DFT results

## hydroxylated α-Al2O3(0001) (15.3 bridging OH/nm²), adsorbed product of the step O-H* + TaCl5 → O-TaCl4* + HCl, 0.73 nm⁻² coverage
r2SCAN on r2SCAN+rVV10 geometries results
remark: the product may have lower forms
adsorption-induced vacuum level shift ΔE_vac (relative to the surface without adsorbate): 1.68 eV

## a 6-atom Mg cluster on W(110), lowest form found, unreacted with the surface
r2SCAN+rVV10 results
remark: this method missed its lab check; a larger cell may hold a lower, longer shape
energy per atom to break the cluster up completely into isolated adatoms on the surface: 0.09 eV
energy cost of splitting off one atom as an isolated adatom: 0.17 eV
energy per metal atom referenced to the bulk phase of the metal: -0.70 eV
E_bind per atom, free-atom reference (positive = stable): 2.52 eV
E_frag (4 + 2 atoms, fragments adsorbed): 0.32 eV
E_frag (3 + 3 atoms, fragments adsorbed): 0.29 eV

## amorphous In-Ga-Zn-O (In:Ga:Zn = 2:1:1), O atom (bonded to 2 In and 1 Ga; 2.65 Å from the defect) at an O vacancy holding two H (charge 0; as two H on metals; the missing O was bonded to 3 In and 1 Zn; nearest metals In at 2.0 Å, In at 2.2 Å, In at 2.3 Å, Zn at 3.1 Å and Ga at 3.6 Å)
HSE06 on r2SCAN geometries results
remark: such values missed their lab check; a learned potential made the glass
C_Q(¹⁷O): 5.20 MHz

## gaseous GeMe2(OMe)2, name: dimethoxydimethylgermane
r2SCAN-D4//ωB97X-D3(BJ) results
remark: not checked against measurements
vertical IP: 9.05 eV
adiabatic ionization potential: 8.77 eV

## clean Ru(0001) surface, reaction EtI → I* + C2H5* (EtI = iodoethane), in-plane cell area 1.01 nm²
r2SCAN+rVV10 results
net Bader charge of the reacting C atom at the TS: -0.09 e
net Bader charge of the reacting I atom at the TS: -0.08 e

## reaction Pt(CH3)2(cod)(g) + SiH4(g) → PtSi(s) + 2 CH2CHCCH(g) + 4 H2(g) + 2 CH3(g), cod: 1,5-cyclooctadiene
optB88-vdW//rev-vdW-DF2 results
remark: this method missed its lab check, putting depositions too far uphill
ΔE_elec of reaction: 7.19 eV
reaction free energy at 200 °C with each gas at 1 bar: 1.75 eV
reaction free energy at 300 °C with each gas at 1 bar: 0.80 eV
reaction free energy at 400 °C with each gas at 1 bar: -0.15 eV

## non-crystalline HfO2 with 6.7 surface OH groups per square nanometer, (cyclopentadienyl)tris(dimethylamido)hafnium adsorbed on a full inhibitor layer of benzenethiol (bound by PhSH + OH* → C6H5S* + H2O; 4.2 per nm²), in-plane cell area 1.19 nm²
transition-state theory on rev-vdW-DF2//r2SCAN+rVV10 results
remark: not checked against measurements; one patch of a glass that a learned potential made; with estimated vibrations
log10 of the molecular desorption rate constant in s⁻¹ at 150 °C: 11.6

## scission of SiH2CH3* into SiHCH3* and H* on the (100) face of the δ phase of Ni2Si terminated by Ni (axes b < a < c)
rev-vdW-DF2 results
remark: this method missed its lab check; the top lies below the separated reactants or products
activation energy (E_a) relative to the adsorbed reactant state: 0.35 eV

## antipolar ZrO2 (orthorhombic, Pbca, No. 61) with cation-site occupancies of 6.25% Y and 6.25% Gd and a compensating O-site vacancy fraction of 3.12%, unstressed, disorder represented by a single Zr28Y2Gd2O62 quasirandom cell
r2SCAN+rVV10 results
remark: not checked against measurements
shortest pseudocubic lattice parameter: 5.100 Å
intermediate edge length of the pseudocubic cell: 5.147 Å
longest edge of the pseudocubic cell: 5.245 Å

## vitreous GeO2, reaction Ge-O + H2 → Ge-H + H-O of one molecule with one Ge-O bond, for one 1.77 Å Ge–O bond chosen for its low-energy transition state, attacked Ge coordinated by 4 O, leaving O by 2 Ge, Ge–O–Ge angle 116°
PBE0-D3(BJ) on r2SCAN+rVV10 geometries results
remark: barely checked against measurements; a learned potential made the glass; probably about 0.2 eV too low, to judge by coupled cluster on molecules; reducing the cations instead may be far more favourable
energy of the transition state with respect to the separated reactants (free molecule and glass): 1.36 eV
transition-state energy above the molecule's lowest state beside the bond: 1.49 eV

## polar orthorhombic (Pca21) ZrO2 with Gd on 18.8% of the cation sites and compensating vacancies on 4.69% of the O sites, unstressed, disorder represented by a single Zr26Gd6O61 quasirandom cell
r2SCAN results
remark: not checked against measurements; the polar phase is strongly distorted; a more distorted form of the stress-free polar phase is lower
lattice parameter a: 5.273 Å
cell parameter b: 5.155 Å
lattice parameter c: 5.188 Å

## gaseous Te(OH)⁺, triplet, cation of: hydroxotellurium
ωB97X-D3(BJ) results
internuclear separation R(Te–O): 1.867 Å

## substrate-free ZrO2 film with a thickness of 16 cation layers, cut parallel to the (101) plane of the polar Pca21 crystal, polar along c, both faces bare and identified by their as-cleaved polarity
r2SCAN+rVV10 results
remark: not checked against measurements; the film left that phase as it relaxed, and what it became depends on the search; the k-mesh can miss a band edge
surface ionization energy at the positive end of the polarization: 6.42 eV
E_vac − E_VBM at the negative polar surface: 6.41 eV
electron affinity (EA) on the face with positive polarisation charge: 2.43 eV
electron affinity of the negative polar surface: 2.43 eV
calculated E_gap (counting any surface states): 3.99 eV

## r-TiO2 (rutile phase), (110) film clamped to the lattice of IrO2, space group Cmm2, the ideal rutile cell's axes a ≤ b, single domain at 0 K and fixed strain
LDA results
remark: the same calculation in r2SCAN+rVV10 missed its lab check; the cell is polar, so this may be a frozen ferroelectric's response; undoped rutile TiO2 comes out much too soft
⟨ε_s⟩: 69.4
through-thickness static relative permittivity: 85.9
total (electronic + ionic) dielectric constant along a: 79.9
zero-frequency dielectric constant for E ∥ b: 79.9
static permittivity parallel to the c axis: 48.5

## aqueous [Si(OH)4], tetrahedral, singlet
ωB97M-V/SMD//B3LYP-D4 with no outer waters results
q_IAO(Si): 1.97 e
mean IAO partial charge on the OH ligands: -0.49 e
IAO partial charge of the most positively charged hydrogen atom: 0.426 e

## p-OSG (SiCOH) with 2 CH3 per 3 Si (cell composition Si27C18O45H54), reaction Si-O + NH3 → Si-NH2 + H-O of one molecule with one Si-O bond, a single typical 1.63 Å bond between the attacked Si (bound to 4 O) and the leaving O (bound to 2 Si, bond angle 137°)
transition-state theory on r2SCAN+rVV10 results
remark: not checked against measurements; the glass is a bond-switching model; rough, as the saddle's unstable mode wasn't resolved; no tunnelling or back reaction
log₁₀(k_0/s⁻¹) at 25 °C, with the zero-point term absorbed into the prefactor k_0: 12.2
log10 of the reaction rate constant k in s⁻¹ at 400 °C, starting from the molecular precursor state beside the bond: 1.7
base-10 logarithm of the per-bond reaction rate in s⁻¹ under equilibrium with the gas phase (p = 1 bar, T = 400 °C): -7.7
log₁₀(k_0/s⁻¹) at 400 °C, with the zero-point term absorbed into the prefactor k_0: 12.1
log10 of the reaction rate constant k in s⁻¹ at 900 °C, starting from the molecular precursor state beside the bond: 6.1
base-10 logarithm of the per-bond reaction rate in s⁻¹ under equilibrium with the gas phase (p = 1 bar, T = 900 °C): -2.4

## ZnGaInO4 in P2/m, complex formed by a substitutional Al impurity at the Ga site and a substitutional N impurity at the O site, cation-ordered phase, lowest-total-energy configuration at each defect charge
DD-r2SCAN results
remark: the pair may not be bound; not checked against measurements
lowest eigenvalue of the elastic dipole tensor in charge state -1, with the Fermi level at the VBM (positive for lattice expansion): -3.0 eV
median eigenvalue of P_ij for q = -1 and E_F = E_v (positive = lattice expansion): -2.0 eV
maximum eigenvalue of the elastic dipole tensor P_ij for q = -1 and E_F = E_VBM (positive = expansive): 0.0 eV

## polar orthorhombic (Pca21) ZrO2 with Pb on 3.12% of the cation sites and compensating vacancies on 1.56% of the O sites, stress-free, one quasi-random Zr31PbO63 cell, uniform polarization reversal through the tetragonal structure
PBEsol results
remark: the same calculation in r2SCAN+rVV10 missed its lab check; real films switch at far lower fields
E_c (intrinsic, max. path slope, forward): 9.1 MV/cm
E_c,int from the path's maximum slope, backward direction: 3.6 MV/cm

## surface-bound PH2 on silicon-terminated tetragonal MoSi2(112)
rev-vdW-DF2 results
nearest surface Si distance from adsorbate P: 2.29 Å
P-H bond length of the adsorbed species: 1.43 Å

## HF adsorbed on Ge(100)-(2×1), with one OH and one H on each dimer, and every OH on the same side of the row, coverage 0.78 per nm², intact
ωB97M-V//r2SCAN+rVV10 results
remark: not checked against measurements
adsorbate binding energy E_b (more negative = stronger binding): -0.74 eV

## the gas-phase reaction In(NEtMe)3 + H2O → In(NEtMe)2(OH) + HNEtMe
transition-state theory on ωB97M(2)//PBE0-D3(BJ) results
remark: not checked against measurements; the saddle lies below the separated products; the reactants first form a complex; the barrier from the reactants' complex may be much higher
log10 of the pseudo-first-order rate coefficient (s⁻¹) at 200 °C under 100 Pa of the co-reactant: 6.9
log10 of the pseudo-first-order rate coefficient (s⁻¹) at 300 °C under 100 Pa of the co-reactant: 6.0
log10 of the pseudo-first-order rate coefficient (s⁻¹) at 400 °C under 100 Pa of the co-reactant: 5.4

## CsCl-type RuAl(110) with 7.9 B/nm² at its interface with another CsCl-type RuAl(110), bottom-to-top order, close-packed directions parallel
LAK + Landauer transport results
remark: the same calculation in r2SCAN missed its lab check on sharp joins of pure metals; an idealized interface
area-specific resistance: 1.30 fΩ m²
mean probability of electron backscattering at the interface: 63.8 %
Landauer conductance per unit area: 0.4907 ×10¹⁵ S/m²

## gas-phase negative ion formation via e⁻ + Si2F6 → SiF3SiF2 + F⁻, parent molecule: hexafluorodisilane
ωB97M-V//ωB97X-D3(BJ) results
remark: not checked against measurements
thermochemical threshold at 0 K: 3.48 eV

## second intermediate in the aqueous cleavage of the Si-O bond of Si(OH)3-OB(OH)2 (a cluster model of borosilicate glass) by water (helped by H3PO4), 3 further explicit waters, etchant at 1 mol/L, associative path; at this point: adduct
B3LYP-D4/C-PCM results
internuclear distance of the scissile Si–O bond to the leaving group: 1.809 Å